Computed values

Formula, Space group, Case, Functional, Remark, Result
Al6PAs4Sb, P3m1, -, mTASK, -, electron effective mass 0.37 m_e
Pt3MnO6, "Cmmm, #65", -, DFT-HSE06, not the ground state, formation energy per atom -0.86 eV atom⁻¹
Al4Ga4P3As5, "Cm, #8", -, PBE0, -, calculated smallest direct gap 2.969 eV
LiNi4Sb, "C2/m, #12", -, MACE-MPA-0 (machine-learned potential), -, shear modulus (VRH average) 59.28 GPa; Hill Young's modulus EH 155.8 GPa; Voigt-Reuss-Hill Poisson ratio ν_VRH 0.315; polycrystalline P-wave velocity 5.187 km/s; transverse elastic wave velocity in the polycrystal 2.698 km/s; Debye temperature from elastic constants 388.8 K
Mg2SnO4 (magnesium orthostannate), "Imma, #74", -, B3PW91, -, calculated smallest direct gap 3.613 eV
NbAsP, C2/m, +3.6% shear strain between [001] and [010], DFT-PBEsol, without LO-TO splitting, ω_max(Γ) 376 cm⁻¹
NaAlAsH, P63mc, +1% uniaxial strain along [11-20], DFT-r2SCAN, -, mean ε_trans -0.265 %
Hf6N2O, P-31m, -, DFT-PBEsol, -, single-crystal elastic constant C33 343.5 GPa; single-crystal elastic constant C44 106.4 GPa; Voigt-Reuss-Hill Poisson ratio ν_VRH 0.257; polycrystalline P-wave velocity 4.962 km/s; transverse elastic wave velocity in the polycrystal 2.838 km/s; Debye temperature from elastic constants 380.9 K